Computed values

gaseous SiCl2(OEt), name: dichloro(ethoxo)silicon by ωB97M-V without VV10//ωB97X-D3(BJ) => dipole moment μ 2.55 D